Relaxed structures from a DFT study of an adlayer of RuCp on Al/Ru-terminated RuAl(110)

They can include metastable forms and reference structures, such as a clean host or a free molecule. Learned potentials proposed many of the starting structures, and made any amorphous part.

A slab (Al32C20H20Ru36), relaxed in rev-vdW-DF2 with the first 32 atoms held:
108
Lattice="10.3674 0 0 -3.4558 9.7744 0 0 0 27.5" pbc="T T F"
Ru 0.864 1.222 6
Al 3.456 1.222 6
Ru 6.048 1.222 6
Al 8.639 1.222 6
Al 0 3.665 6
Ru 2.592 3.665 6
Al 5.184 3.665 6
Ru 7.776 3.665 6
Ru -0.864 6.109 6
Al 1.728 6.109 6
Ru 4.32 6.109 6
Al 6.912 6.109 6
Al -1.728 8.553 6
Ru 0.864 8.553 6
Al 3.456 8.553 6
Ru 6.048 8.553 6
Al 0 0 8.116
Ru 2.592 0 8.116
Al 5.184 0 8.116
Ru 7.776 0 8.116
Ru -0.864 2.444 8.116
Al 1.728 2.444 8.116
Ru 4.32 2.444 8.116
Al 6.912 2.444 8.116
Al -1.728 4.887 8.116
Ru 0.864 4.887 8.116
Al 3.456 4.887 8.116
Ru 6.048 4.887 8.116
Ru -2.592 7.331 8.116
Al 0 7.331 8.116
Ru 2.592 7.331 8.116
Al 5.184 7.331 8.116
Al -0.001 3.66 10.12
Al 5.189 3.668 10.12
Al 3.455 8.547 10.12
Al -1.723 8.556 10.12
Al 3.453 1.223 10.208
Al 8.637 1.224 10.207
Al 1.726 6.111 10.207
Al 6.908 6.11 10.207
Ru 0.861 1.218 10.268
Ru 6.045 1.217 10.272
Ru 2.595 3.67 10.272
Ru 7.778 3.67 10.268
Ru -0.867 6.105 10.272
Ru 4.317 6.106 10.268
Ru 0.867 8.557 10.268
Ru 6.051 8.557 10.272
Ru -0.837 2.492 12.323
Ru 4.359 2.503 12.309
Ru 0.821 4.831 12.309
Ru 6.011 4.845 12.323
Ru -2.552 7.39 12.308
Ru 2.62 7.38 12.323
Ru -0.9 9.733 12.324
Ru 4.277 9.718 12.308
Al 5.154 0.016 12.423
Al 10.343 0.023 12.424
Al 1.71 2.452 12.37
Al 6.898 2.457 12.372
Al 3.431 4.91 12.424
Al 8.611 4.903 12.425
Al -0.013 7.345 12.37
Al 5.168 7.339 12.371
Ru 8.438 1.328 14.149
Ru 3.285 1.382 14.149
Ru 1.525 6.218 14.148
Ru 6.746 6.261 14.149
H 0.771 2.44 15.077
H 6.646 3.375 15.094
H 4.22 7.269 15.09
H -0.308 8.237 15.073
H 5.852 0.809 15.376
H 2.958 3.995 15.397
H -1.045 5.659 15.4
H 6.374 8.871 15.376
C 1.727 2.12 15.489
C 7.246 2.563 15.502
C 5.184 6.973 15.499
C 0.313 7.444 15.487
C 6.818 1.199 15.682
C 2.886 2.952 15.692
C -0.086 6.074 15.694
C 6.328 7.831 15.682
H 2.248 8.492 15.939
H -2.071 9.72 15.945
C 2.043 0.808 15.967
C 8.588 2.666 15.988
H -1.165 3.561 15.985
H 4.893 4.796 15.982
C 5.533 5.673 15.986
C 1.655 7.584 15.963
C 7.885 0.479 16.261
C 3.897 2.158 16.275
C 1 5.387 16.278
C 7.362 7.064 16.262
C 3.394 0.826 16.416
C 8.991 1.371 16.419
C 6.889 5.724 16.418
C 2.088 6.305 16.415
H -2.018 7.421 16.531
H 4.421 9.202 16.528
H 4.888 2.491 16.56
H 1.017 4.342 16.564
H 9.957 1.114 16.843
H 7.453 4.898 16.843
H 3.061 6.074 16.838
H 0.48 9.761 16.84

A slab (Al32C20H20Ru36), relaxed in rev-vdW-DF2 with the first 32 atoms held:
108
Lattice="10.3674 0 0 -3.4558 9.7744 0 0 0 27.5" pbc="T T F"
Ru 0.864 1.222 6
Al 3.456 1.222 6
Ru 6.048 1.222 6
Al 8.639 1.222 6
Al 0 3.665 6
Ru 2.592 3.665 6
Al 5.184 3.665 6
Ru 7.776 3.665 6
Ru -0.864 6.109 6
Al 1.728 6.109 6
Ru 4.32 6.109 6
Al 6.912 6.109 6
Al -1.728 8.553 6
Ru 0.864 8.553 6
Al 3.456 8.553 6
Ru 6.048 8.553 6
Al 0 0 8.116
Ru 2.592 0 8.116
Al 5.184 0 8.116
Ru 7.776 0 8.116
Ru -0.864 2.444 8.116
Al 1.728 2.444 8.116
Ru 4.32 2.444 8.116
Al 6.912 2.444 8.116
Al -1.728 4.887 8.116
Ru 0.864 4.887 8.116
Al 3.456 4.887 8.116
Ru 6.048 4.887 8.116
Ru -2.592 7.331 8.116
Al 0 7.331 8.116
Ru 2.592 7.331 8.116
Al 5.184 7.331 8.116
Al 0.006 3.677 10.111
Al 5.174 3.663 10.125
Al -1.698 8.572 10.142
Ru 0.859 1.214 10.247
Al 3.467 1.208 10.23
Al 8.641 1.222 10.221
Ru 2.586 3.635 10.218
Ru -0.894 6.106 10.226
Al 1.724 6.109 10.218
Ru 4.318 6.114 10.238
Al 6.894 6.109 10.21
Al 3.447 8.528 10.214
Ru 6.062 1.223 10.262
Ru 7.777 3.673 10.27
Ru 0.884 8.553 10.263
Ru 6.054 8.556 10.286
Ru 0.775 4.746 12.242
Al 3.358 4.901 12.247
Al 1.796 2.323 12.342
Ru -0.768 2.554 12.307
Ru 5.951 4.853 12.335
Al -0.052 7.196 12.337
Ru -2.605 7.41 12.288
Ru 7.82 0.019 12.376
Al 0.046 0.064 12.416
Al 5.271 0.082 12.402
Ru 4.373 2.525 12.369
Al 6.925 2.474 12.366
Al 8.546 4.945 12.406
Ru 2.498 7.318 12.405
Al 5.072 7.354 12.383
Ru -0.8 9.646 12.383
H 2.924 6.504 14.088
Ru 8.528 1.54 14.185
Ru 6.688 6.28 14.154
Ru 3.35 1.507 14.294
Ru 0.63 8.65 14.322
C 2.185 7.16 14.678
H 1.163 3.399 14.752
H 6.684 3.621 14.87
H 0.443 5.758 14.993
H 3.438 8.94 15.131
H 5.673 8.786 15.213
C 1.899 2.81 15.302
C 0.963 6.672 15.278
C 7.306 2.882 15.373
C 2.555 8.362 15.378
H 5.935 1.129 15.465
H 3.656 4.204 15.55
H -2.061 8.35 15.539
H 0.821 0.859 15.554
C 6.116 7.872 15.602
C 6.896 1.555 15.738
C 3.192 3.24 15.747
H -1.121 3.97 15.731
C 1.688 1.47 15.781
C 7.509 7.653 15.79
C 8.64 3.08 15.856
H 4.339 6.538 15.996
C 5.417 6.671 15.982
C 7.677 6.304 16.224
C 0.599 7.584 16.321
C 7.967 0.944 16.434
C 6.382 5.714 16.381
H -1.747 5.817 16.447
C 1.59 8.607 16.392
C 2.823 1.095 16.54
C 9.045 1.876 16.489
C 3.765 2.17 16.494
H 6.18 4.71 16.741
H 4.528 9.72 16.862
H -0.374 1.711 16.987
H 4.736 2.191 16.982
H -0.275 7.502 16.962
H 2.935 0.16 17.074
H 1.608 9.434 17.096

A slab (Al32C20H20Ru36), relaxed in rev-vdW-DF2 with the first 32 atoms held:
108
Lattice="10.3674 0 0 -3.4558 9.7744 0 0 0 27.5" pbc="T T F"
Ru 0.864 1.222 6
Al 3.456 1.222 6
Ru 6.048 1.222 6
Al 8.639 1.222 6
Al 0 3.665 6
Ru 2.592 3.665 6
Al 5.184 3.665 6
Ru 7.776 3.665 6
Ru -0.864 6.109 6
Al 1.728 6.109 6
Ru 4.32 6.109 6
Al 6.912 6.109 6
Al -1.728 8.553 6
Ru 0.864 8.553 6
Al 3.456 8.553 6
Ru 6.048 8.553 6
Al 0 0 8.116
Ru 2.592 0 8.116
Al 5.184 0 8.116
Ru 7.776 0 8.116
Ru -0.864 2.444 8.116
Al 1.728 2.444 8.116
Ru 4.32 2.444 8.116
Al 6.912 2.444 8.116
Al -1.728 4.887 8.116
Ru 0.864 4.887 8.116
Al 3.456 4.887 8.116
Ru 6.048 4.887 8.116
Ru -2.592 7.331 8.116
Al 0 7.331 8.116
Ru 2.592 7.331 8.116
Al 5.184 7.331 8.116
Al 0.009 3.682 10.115
Al 5.186 3.663 10.115
Al 3.458 8.55 10.115
Al -1.719 8.569 10.115
Al 3.458 1.231 10.211
Al 8.633 1.193 10.201
Al 1.73 6.118 10.211
Al 6.905 6.08 10.201
Ru 0.858 1.234 10.262
Ru 6.049 1.226 10.281
Ru 7.793 3.644 10.28
Ru 2.595 3.673 10.269
Ru -0.87 6.121 10.263
Ru 4.321 6.114 10.281
Ru 6.065 8.532 10.28
Ru 0.867 8.56 10.269
Ru -0.811 2.469 12.248
Ru -2.539 7.356 12.248
Ru 4.351 2.527 12.337
Ru 6.025 4.764 12.338
Ru 0.819 4.867 12.308
Ru 2.623 7.414 12.338
Ru 4.297 9.651 12.337
Ru -0.908 9.755 12.308
Al 5.184 0.024 12.398
Al 1.75 2.458 12.394
Al 3.456 4.912 12.399
Al 8.643 4.87 12.391
Al 0.022 7.346 12.394
Al 6.916 9.757 12.391
Al 6.936 2.376 12.451
Al 5.208 7.263 12.451
Ru 6.928 6.034 14.15
Ru 8.656 1.146 14.15
Ru 3.583 1.151 14.166
Ru 1.854 6.037 14.167
H -0.762 3.834 14.925
H -2.498 8.724 14.927
H 2.488 9.607 15.149
H 4.211 4.714 15.152
H 1.898 3.378 15.328
H 0.178 8.266 15.326
C 9.316 2.904 15.404
C 7.583 7.793 15.405
C 5.009 0.235 15.536
H 0.865 1.75 15.478
C 3.277 5.12 15.539
H -0.864 6.646 15.48
H 7.108 3.134 15.569
H 5.375 8.017 15.57
C -0.193 1.816 15.708
C 7.982 2.513 15.744
C 2.043 4.393 15.671
C -1.923 6.708 15.709
C 6.25 7.398 15.744
C 0.321 9.281 15.67
C 4.785 1.553 16.058
H 5.497 2.365 16.114
C 3.055 6.438 16.06
H 3.769 7.248 16.117
C 2.816 0.363 16.254
C 9.388 0.777 16.294
C 8.036 1.206 16.332
C 1.083 5.252 16.253
C 7.661 5.665 16.294
C 6.308 6.091 16.332
H 1.796 0.1 16.51
C 3.433 1.631 16.475
H 0.062 4.992 16.507
C 1.703 6.519 16.475
H 8.044 4.732 16.688
H 6.312 9.616 16.689
H 7.204 0.652 16.752
H 5.477 5.534 16.751
H 2.963 2.495 16.935
H 1.236 7.383 16.936

A slab (Al32C20H20Ru36), relaxed in rev-vdW-DF2 with the first 32 atoms held:
108
Lattice="10.3674 0 0 -3.4558 9.7744 0 0 0 27.5" pbc="T T F"
Ru 0.864 1.222 6
Al 3.456 1.222 6
Ru 6.048 1.222 6
Al 8.639 1.222 6
Al 0 3.665 6
Ru 2.592 3.665 6
Al 5.184 3.665 6
Ru 7.776 3.665 6
Ru -0.864 6.109 6
Al 1.728 6.109 6
Ru 4.32 6.109 6
Al 6.912 6.109 6
Al -1.728 8.553 6
Ru 0.864 8.553 6
Al 3.456 8.553 6
Ru 6.048 8.553 6
Al 0 0 8.116
Ru 2.592 0 8.116
Al 5.184 0 8.116
Ru 7.776 0 8.116
Ru -0.864 2.444 8.116
Al 1.728 2.444 8.116
Ru 4.32 2.444 8.116
Al 6.912 2.444 8.116
Al -1.728 4.887 8.116
Ru 0.864 4.887 8.116
Al 3.456 4.887 8.116
Ru 6.048 4.887 8.116
Ru -2.592 7.331 8.116
Al 0 7.331 8.116
Ru 2.592 7.331 8.116
Al 5.184 7.331 8.116
Al 0.005 3.673 10.113
Al 5.188 3.67 10.118
Al -1.724 8.559 10.11
Al 3.46 8.557 10.118
Al 3.457 1.227 10.205
Al 8.632 1.194 10.207
Al 1.73 6.115 10.206
Al 6.905 6.081 10.206
Ru 0.858 1.232 10.27
Ru 6.045 1.233 10.279
Ru 7.792 3.646 10.274
Ru 2.599 3.67 10.27
Ru -0.869 6.119 10.269
Ru 4.318 6.119 10.28
Ru 6.063 8.532 10.275
Ru 0.87 8.556 10.27
Ru -0.811 2.468 12.26
Ru 4.355 2.519 12.322
Ru 6.024 4.77 12.35
Ru 0.813 4.853 12.301
Ru -2.537 7.357 12.259
Ru 2.629 7.407 12.326
Ru -0.92 9.738 12.3
Al 5.178 0.016 12.387
Al 6.948 2.382 12.444
Al 1.751 2.454 12.405
Al 3.455 4.904 12.392
Al 8.64 4.864 12.392
Al 0.025 7.341 12.408
Al 5.22 7.269 12.449
Ru 4.292 9.656 12.351
Al 6.907 9.752 12.394
Ru 3.536 1.119 14.152
Ru 8.684 1.117 14.173
Ru 1.816 6.014 14.155
Ru 6.96 6.008 14.168
H -0.888 3.83 14.941
H -2.638 8.731 14.954
H 6.193 0.752 15.101
H 4.428 5.443 15.138
H 2.582 3.514 15.296
H 1.056 8.466 15.26
H 0.928 1.882 15.351
C 9.29 2.878 15.425
H -0.801 6.806 15.359
C 7.548 7.772 15.428
C 5.199 0.804 15.538
C -0.118 1.856 15.649
C 3.431 5.569 15.557
C 0.84 9.462 15.631
C 2.442 4.527 15.657
C -1.848 6.762 15.651
H 7.082 2.944 15.795
H 5.341 7.814 15.792
C 8.015 2.391 15.86
C 6.277 7.269 15.858
C 4.542 1.949 16.069
H 4.933 2.963 16.108
C 2.857 6.768 16.073
H 3.317 7.752 16.11
C 3.09 0.148 16.224
C 1.273 5.086 16.233
C 9.581 0.751 16.26
C 7.862 5.645 16.253
C 8.208 1.08 16.404
C 6.484 5.958 16.397
C 3.232 1.545 16.462
H 0.352 4.561 16.46
C 1.519 6.469 16.46
H -1.243 9.328 16.452
H 8.337 4.735 16.596
H 6.592 9.612 16.608
H 7.446 0.454 16.86
H 2.483 2.181 16.923
H 5.731 5.323 16.854
H 0.815 7.165 16.908

A slab (Al32C25H25Ru37), relaxed in rev-vdW-DF2 with the first 32 atoms held:
119
Lattice="10.3674 0 0 -3.4558 9.7744 0 0 0 27.5" pbc="T T F"
Ru 0.864 1.222 6
Al 3.456 1.222 6
Ru 6.048 1.222 6
Al 8.639 1.222 6
Al 0 3.665 6
Ru 2.592 3.665 6
Al 5.184 3.665 6
Ru 7.776 3.665 6
Ru -0.864 6.109 6
Al 1.728 6.109 6
Ru 4.32 6.109 6
Al 6.912 6.109 6
Al -1.728 8.553 6
Ru 0.864 8.553 6
Al 3.456 8.553 6
Ru 6.048 8.553 6
Al 0 0 8.116
Ru 2.592 0 8.116
Al 5.184 0 8.116
Ru 7.776 0 8.116
Ru -0.864 2.444 8.116
Al 1.728 2.444 8.116
Ru 4.32 2.444 8.116
Al 6.912 2.444 8.116
Al -1.728 4.887 8.116
Ru 0.864 4.887 8.116
Al 3.456 4.887 8.116
Ru 6.048 4.887 8.116
Ru -2.592 7.331 8.116
Al 0 7.331 8.116
Ru 2.592 7.331 8.116
Al 5.184 7.331 8.116
Ru 0.858 1.228 10.24
Al 3.437 1.228 10.202
Ru 6.014 1.199 10.214
Al 8.611 1.217 10.153
Al 0.006 3.702 10.226
Al 5.17 3.662 10.241
Ru 7.766 3.663 10.246
Ru -0.846 6.127 10.192
Al 1.725 6.086 10.204
Ru 4.322 6.107 10.216
Al 6.922 6.109 10.22
Al -1.727 8.539 10.184
Ru 0.89 8.568 10.241
Al 3.478 8.554 10.217
Ru 6.058 8.562 10.232
Ru 2.574 3.652 10.258
Al 5.275 7.237 12.24
Al 10.291 0.108 12.307
Ru 9.292 2.502 12.297
Al 3.563 4.925 12.32
Ru 6.163 4.858 12.342
Al -1.648 5.07 12.28
Al 0.046 7.325 12.273
Ru 2.62 7.37 12.346
Al 5.113 0.03 12.401
Ru 7.725 0.016 12.351
Al 6.669 2.344 12.356
Al 1.535 2.37 12.414
Ru 4.146 2.402 12.413
Ru 0.947 4.902 12.406
Ru -2.526 7.471 12.386
Ru -0.908 9.733 12.358
Ru 8.108 3.463 14.12
H 5.803 8.103 14.145
H 0.348 5.364 14.204
Ru 4.045 8.204 14.203
Ru 2.834 3.466 14.302
Ru 3.403 0.863 14.531
H 6.15 5.69 14.524
Ru -2.295 9.312 14.466
H 1.763 8.451 14.635
C 1.152 4.776 14.754
H 9.094 1.096 14.865
H 6.256 1.129 15.065
H 0.154 2.8 15.092
C 6.781 4.963 15.057
H 2.756 6.295 15.062
C 6.058 8.671 15.151
C 9.692 0.314 15.334
H 5.394 3.26 15.267
H -1.617 6.045 15.288
C 1.355 9.213 15.309
C 0.953 3.479 15.364
C 2.319 5.348 15.368
C 6.364 3.683 15.516
C 8.145 5.162 15.485
C 5.365 0.742 15.553
C 6.987 8.009 16.003
H 7.106 6.947 16.111
H -0.337 8.114 16.242
C 0.228 9.035 16.152
C 7.436 3.103 16.265
C 8.517 4.027 16.273
C 0.292 0.486 16.365
C 1.952 3.313 16.368
C 2.799 4.446 16.36
H 2.73 7.691 16.358
C 4.562 1.362 16.546
H 4.835 5.966 16.645
C 3.77 7.967 16.553
H 7.445 2.129 16.748
H 0.567 1.432 16.808
H -0.905 3.898 16.789
C -2.707 8.985 16.767
C 3.519 0.469 16.892
H 4.706 2.346 16.98
H 2.084 2.464 17.021
H 3.651 4.592 17.013
C 4.636 6.927 17.109
H 6.81 0.241 17.432
H -1.986 8.768 17.549
C 3.937 9.1 17.469
H 2.764 0.659 17.648
C 5.277 7.412 18.224
C 4.836 8.765 18.452
H 6.021 6.878 18.816
H 5.149 9.401 19.279

A slab (Al32C25H25Ru37), relaxed in rev-vdW-DF2 with the first 32 atoms held:
119
Lattice="10.3674 0 0 -3.4558 9.7744 0 0 0 27.5" pbc="T T F"
Ru 0.864 1.222 6
Al 3.456 1.222 6
Ru 6.048 1.222 6
Al 8.639 1.222 6
Al 0 3.665 6
Ru 2.592 3.665 6
Al 5.184 3.665 6
Ru 7.776 3.665 6
Ru -0.864 6.109 6
Al 1.728 6.109 6
Ru 4.32 6.109 6
Al 6.912 6.109 6
Al -1.728 8.553 6
Ru 0.864 8.553 6
Al 3.456 8.553 6
Ru 6.048 8.553 6
Al 0 0 8.116
Ru 2.592 0 8.116
Al 5.184 0 8.116
Ru 7.776 0 8.116
Ru -0.864 2.444 8.116
Al 1.728 2.444 8.116
Ru 4.32 2.444 8.116
Al 6.912 2.444 8.116
Al -1.728 4.887 8.116
Ru 0.864 4.887 8.116
Al 3.456 4.887 8.116
Ru 6.048 4.887 8.116
Ru -2.592 7.331 8.116
Al 0 7.331 8.116
Ru 2.592 7.331 8.116
Al 5.184 7.331 8.116
Al 3.449 1.245 10.149
Al 8.63 1.244 10.125
Ru 0.87 1.219 10.234
Ru 6.02 1.195 10.233
Al 0 3.702 10.232
Ru 2.575 3.652 10.249
Al 5.181 3.692 10.222
Ru 7.767 3.677 10.245
Ru -0.859 6.126 10.208
Al 1.7 6.063 10.174
Al 6.903 6.112 10.238
Al -1.754 8.523 10.175
Al 3.469 8.555 10.176
Ru 4.304 6.13 10.268
Ru 0.891 8.563 10.291
Ru 6.036 8.556 10.263
Ru 7.767 0.022 12.275
Al 10.308 0.09 12.332
Ru 4.174 2.4 12.336
Al 6.697 2.363 12.321
Ru 9.326 2.479 12.296
Al 3.554 4.906 12.346
Al -1.656 5.048 12.317
Al 0.021 7.308 12.318
Ru 2.584 7.342 12.287
Ru -0.803 9.743 12.251
Al 1.526 2.365 12.387
Ru 0.948 4.901 12.413
Ru 6.142 4.863 12.373
Al 5.26 7.281 12.409
Ru -2.542 7.462 12.395
Al 5.177 0.027 12.581
Ru 8.103 3.367 14.126
Ru 3.624 8.421 14.118
Ru 2.811 3.396 14.307
H 0.52 5.514 14.309
Ru 3.419 1.013 14.405
Ru -2.061 9.336 14.369
H 5.731 5.196 14.507
H 5.431 9.666 14.736
C 1.249 4.861 14.863
C 6.516 4.606 15.021
H 6.456 7.15 15.031
H 0.081 2.996 15.103
H -2.112 6.023 15.222
H 3.02 6.185 15.159
H 5.485 2.651 15.274
C 6.31 9.359 15.306
H 5.58 0.435 15.445
C 0.947 3.569 15.418
C 2.495 5.28 15.433
C 6.357 3.262 15.489
C 7.804 5.069 15.465
C 6.86 8.055 15.456
H 0.782 7.883 15.639
C 4.63 0.316 16.006
C 0.214 0.498 16.027
H -0.002 1.548 16.148
H 2.779 7.755 16.227
C -2.322 8.18 16.246
C 7.516 2.915 16.254
C 8.39 4.039 16.261
C 3.847 8.009 16.339
C 1.954 3.235 16.372
C 2.921 4.28 16.365
H 4.854 5.972 16.448
C 0.821 8.702 16.358
H -1.659 7.385 16.567
C -2.174 9.551 16.615
H 7.707 1.958 16.733
H -1.018 4.102 16.767
C 4.727 6.964 16.868
H 2.016 2.335 16.976
H 3.82 4.312 16.973
H 2.071 0.179 17.241
H 6.909 0.268 17.239
C 4.062 9.145 17.235
C 4.524 1.058 17.274
H 4.77 2.109 17.407
C 0.558 8.635 17.702
C 5.427 7.458 17.946
C 5.011 8.813 18.176
C 4.166 0.181 18.269
H 0.274 7.743 18.26
H 6.185 6.92 18.516
H 5.367 9.457 18.981
H 4.036 0.43 19.322

A slab (Al32C25H25Ru37), relaxed in rev-vdW-DF2 with the first 32 atoms held:
119
Lattice="10.3674 0 0 -3.4558 9.7744 0 0 0 27.5" pbc="T T F"
Ru 0.864 1.222 6
Al 3.456 1.222 6
Ru 6.048 1.222 6
Al 8.639 1.222 6
Al 0 3.665 6
Ru 2.592 3.665 6
Al 5.184 3.665 6
Ru 7.776 3.665 6
Ru -0.864 6.109 6
Al 1.728 6.109 6
Ru 4.32 6.109 6
Al 6.912 6.109 6
Al -1.728 8.553 6
Ru 0.864 8.553 6
Al 3.456 8.553 6
Ru 6.048 8.553 6
Al 0 0 8.116
Ru 2.592 0 8.116
Al 5.184 0 8.116
Ru 7.776 0 8.116
Ru -0.864 2.444 8.116
Al 1.728 2.444 8.116
Ru 4.32 2.444 8.116
Al 6.912 2.444 8.116
Al -1.728 4.887 8.116
Ru 0.864 4.887 8.116
Al 3.456 4.887 8.116
Ru 6.048 4.887 8.116
Ru -2.592 7.331 8.116
Al 0 7.331 8.116
Ru 2.592 7.331 8.116
Al 5.184 7.331 8.116
Al -1.73 8.568 10.149
Ru 0.855 1.226 10.186
Ru 6.016 1.22 10.221
Al 8.615 1.246 10.206
Al -0.004 3.682 10.245
Al 5.181 3.661 10.23
Ru 7.769 3.678 10.234
Ru -0.842 6.128 10.192
Al 1.745 6.091 10.224
Ru 4.334 6.107 10.228
Al 6.92 6.115 10.201
Ru 0.848 8.55 10.235
Al 3.431 8.533 10.22
Ru 6.038 8.559 10.213
Al 3.443 1.214 10.263
Ru 2.594 3.652 10.252
Al 10.299 0.063 12.248
Ru -2.48 7.427 12.229
Al 5.11 0.01 12.29
Al 1.613 2.314 12.287
Al 6.809 2.35 12.318
Al 3.595 4.892 12.323
Ru 6.224 4.881 12.345
Al -1.56 4.998 12.277
Al 0.102 7.278 12.311
Al 5.279 7.285 12.298
Ru 4.248 9.697 12.305
Ru 9.398 2.487 12.401
Ru 2.645 7.328 12.398
Ru -0.988 9.683 12.442
Ru 4.212 2.45 12.454
Ru 1.046 4.824 12.488
H 5.284 9.634 13.912
H 5.935 5.753 13.957
Ru 8.143 3.538 14.231
Ru 2.325 3.608 14.282
Ru 3.236 1.19 14.452
Ru 0.569 1.251 14.452
C 6.636 5.019 14.527
H 1.456 8.609 14.489
Ru 4.198 8.213 14.559
H 6.196 1.154 14.898
H 4.033 5.309 14.921
H -1.93 6.361 14.866
H 5.265 3.35 15.029
C 5.771 9.699 15.017
C 7.858 5.488 15.169
H 7.459 8.213 15.159
C 1.123 9.403 15.151
C 6.179 3.88 15.275
H 1.799 6.711 15.319
C 5.278 0.854 15.397
C 3.974 6.247 15.469
C 7.035 9.163 15.47
C 9.007 1.153 15.72
H 8.084 1.716 15.657
H 0.039 4.363 15.739
C 2.779 6.996 15.679
C 0 9.341 16.022
H -0.693 8.507 16.086
H 6.069 6.578 16.245
C 5.038 6.901 16.172
C 7.079 3.664 16.348
C 8.101 4.646 16.293
C 4.59 1.533 16.434
H 1.981 2.666 16.36
C 0.848 4.557 16.437
C 2.047 3.755 16.5
C 0.556 0.209 16.551
C 3.1 8.076 16.57
C -0.31 1.326 16.659
C 3.478 0.755 16.818
C 4.48 8.019 16.848
H 4.825 2.499 16.859
H -1.449 4.731 17.001
H 2.416 8.804 16.988
H 7.027 2.865 17.085
H -2.098 9.748 17.234
H -0.199 2.156 17.355
C 0.93 5.546 17.412
H 5.031 8.738 17.451
H 2.802 1.048 17.615
C 2.846 4.299 17.579
H 0.206 6.342 17.597
H 3.797 3.912 17.939
C 2.157 5.366 18.131
H 2.496 5.984 18.962

A slab (Al32C25H25Ru37), relaxed in rev-vdW-DF2 with the first 32 atoms held:
119
Lattice="10.3674 0 0 -3.4558 9.7744 0 0 0 27.5" pbc="T T F"
Ru 0.864 1.222 6
Al 3.456 1.222 6
Ru 6.048 1.222 6
Al 8.639 1.222 6
Al 0 3.665 6
Ru 2.592 3.665 6
Al 5.184 3.665 6
Ru 7.776 3.665 6
Ru -0.864 6.109 6
Al 1.728 6.109 6
Ru 4.32 6.109 6
Al 6.912 6.109 6
Al -1.728 8.553 6
Ru 0.864 8.553 6
Al 3.456 8.553 6
Ru 6.048 8.553 6
Al 0 0 8.116
Ru 2.592 0 8.116
Al 5.184 0 8.116
Ru 7.776 0 8.116
Ru -0.864 2.444 8.116
Al 1.728 2.444 8.116
Ru 4.32 2.444 8.116
Al 6.912 2.444 8.116
Al -1.728 4.887 8.116
Ru 0.864 4.887 8.116
Al 3.456 4.887 8.116
Ru 6.048 4.887 8.116
Ru -2.592 7.331 8.116
Al 0 7.331 8.116
Ru 2.592 7.331 8.116
Al 5.184 7.331 8.116
Ru 0.86 1.228 10.24
Al 3.438 1.228 10.201
Ru 6.015 1.2 10.213
Al 8.612 1.218 10.153
Al 0.008 3.701 10.228
Al 5.172 3.663 10.243
Ru 7.767 3.664 10.246
Ru -0.844 6.127 10.192
Al 1.728 6.087 10.206
Ru 4.324 6.107 10.216
Al 6.923 6.108 10.22
Al -1.727 8.539 10.183
Ru 0.89 8.568 10.239
Al 3.479 8.555 10.219
Ru 6.059 8.562 10.232
Ru 2.575 3.652 10.259
Al 5.273 7.241 12.242
Al 10.294 0.107 12.304
Ru 9.295 2.501 12.299
Al 3.567 4.925 12.319
Ru 6.168 4.863 12.346
Al -1.643 5.068 12.279
Al 0.05 7.325 12.272
Ru 2.625 7.372 12.347
Al 5.117 0.029 12.396
Ru 7.727 0.021 12.353
Al 6.671 2.348 12.354
Al 1.535 2.368 12.418
Ru 4.149 2.4 12.41
Ru 0.953 4.903 12.409
Ru -2.524 7.47 12.385
Ru -0.904 9.732 12.355
Ru 8.113 3.467 14.121
H 5.803 8.118 14.135
H 0.37 5.382 14.209
Ru 4.056 8.218 14.215
Ru 2.842 3.467 14.302
Ru 3.405 0.864 14.528
H 6.146 5.693 14.511
Ru -2.291 9.306 14.46
H 1.783 8.465 14.628
C 1.173 4.79 14.759
H 9.115 1.114 14.873
C 6.782 4.969 15.044
H 2.791 6.3 15.049
H 6.256 1.154 15.059
H 0.161 2.825 15.115
C 6.051 8.684 15.155
C 9.706 0.325 15.338
H 5.4 3.267 15.27
H -1.62 6.06 15.27
C 1.369 9.225 15.301
C 0.967 3.499 15.378
C 2.349 5.357 15.361
C 5.368 0.759 15.546
C 6.368 3.692 15.516
C 8.146 5.175 15.471
C 6.98 8.011 15.998
H 7.086 6.947 16.106
C 0.244 9.037 16.144
H -0.314 8.111 16.232
C 7.442 3.122 16.27
C 8.52 4.048 16.27
C 0.316 0.484 16.362
C 1.972 3.33 16.376
C 2.83 4.456 16.353
H 2.741 7.691 16.371
C 4.56 1.371 16.541
C 3.777 7.984 16.567
H 4.856 5.992 16.715
H 0.606 1.426 16.803
H 7.454 2.151 16.76
H -0.902 3.926 16.788
C -2.694 8.977 16.757
C 3.524 0.469 16.885
H 4.698 2.354 16.978
H 2.101 2.483 17.034
H 3.69 4.596 16.997
C 4.648 6.963 17.153
H 6.796 0.273 17.397
H -1.97 8.749 17.533
C 3.929 9.138 17.459
H 2.768 0.651 17.642
C 5.278 7.479 18.26
C 4.827 8.834 18.452
H 6.02 6.965 18.872
H 5.132 9.494 19.265
